LMBJ gives MnF2 (P4/nbm) a magnetic moment of 0.00 μB per atom.
DFT (LDA) gives L12 Al3Pu (under biaxial strain of +1.5% in the (001) plane) an atomic volume of 18.5 Å³ per atom.
r²SCAN+D3(BJ) gives Ti4HfS10 (P-3m1) (under biaxial strain of -3% in the (0001) plane) an atomic volume of 18.7 Å³ per atom.
MACE-MPA-0+D3(BJ) (machine-learned potential) predicts that CO2 (P42/mnm) (P41212 starting geometry) (remark: doubtful: it relaxed to a cell whose proportions differ from the given one's by over 8%) has a formation energy of -1.51 eV atom⁻¹.
PET-OMat-S (machine-learned potential) predicts that Zn2CuMgSe4 (I-42m) has a Hill shear modulus of 15.50 GPa, an isotropic Young's modulus in the Voigt–Reuss–Hill (VRH) scheme of 42.41 GPa, an elastic stiffness constant C11 of 65.48 GPa, an elastic stiffness constant C12 of 46.53 GPa, an elastic stiffness constant C13 of 47.23 GPa and an elastic stiffness constant C33 of 68.86 GPa.
DFT-HSE06 gives ZnCoCr3AlSe8 (R3m) (remark: not the ground state) a magnetic moment of 0.86 μB per atom.
SCAN+rVV10 predicts that Pb4Au3CuLa2 (P-4m2) (fixed La2CuAu3Sn4 cell) (remark: doubtful) has a DOS within ~0.2 eV of E_F of 0.324 states/eV per atom.
WC gives CoPtV2Si4 (Pm) a DOS within ~0.2 eV of E_F of 0.497 states/eV per atom, a spin polarisation in the vicinity of the Fermi level of 5.48 % and a largest local spin magnetic moment μ_spin of 0.220 μB.